## aqueous-phase [Rh(NH3)6]3+, octahedral coordination, spin singlet
ωB97M-V/SMD//B3LYP-D4 with 12 explicit outer waters results
total intrinsic atomic orbital charge on the outer waters: 0.34 e

## aqueous species [Ru(NH3)2(H2O)4]^4+, octahedral coordination, spin triplet
ωB97M-V/SMD//B3LYP-D4 with 12 explicit outer waters results
total intrinsic atomic orbital charge on the outer waters: 1.18 e

## aqueous [Pb(C10H12N2O8)]²⁻, roughly trigonal prismatic, singlet, ligand bound by 2 amine N and 4 carboxyl O; ligand, in any protonation state: ethylenediaminetetraacetate
ωB97M-V/SMD//B3LYP-D4 with 12 explicit outer waters results
total intrinsic atomic orbital charge on the outer waters: -0.58 e

## [Ba(NH3)(OH)(H2O)5]⁺ in aqueous solution, capped octahedral shape, total spin S = 0
ωB97M-V/SMD//B3LYP-D4 with 12 explicit outer waters results
total intrinsic atomic orbital charge on the outer waters: 0.19 e

## aqueous [Cu(C4H5NO4)(H2O)2] complex, square pyramidal, doublet, ligand bound by 1 amine N and 2 carboxyl O; ligand, in any protonation state: L-aspartate
ωB97M-V/SMD//B3LYP-D4 with 12 explicit outer waters results
total intrinsic atomic orbital charge on the outer waters: -0.07 e

## aqueous [Sr(H3SiO4)(OH)(H2O)5], square antiprismatic, singlet, ligand bound by 1 O and 1 OH, protonated at O ×2 and coordinated O; ligand, in any protonation state: silicate
ωB97M-V/SMD//B3LYP-D4 with 12 explicit outer waters results
total intrinsic atomic orbital charge on the outer waters: -0.06 e

## [Zr(C2H3O2)(OH)2(H2O)5]⁺ in aqueous solution, dodecahedral, singlet, ligand bound by 1 carboxyl O; ligand, in any protonation state: acetate
ωB97M-V/SMD//B3LYP-D4 with 12 explicit outer waters results
total intrinsic atomic orbital charge on the outer waters: 0.25 e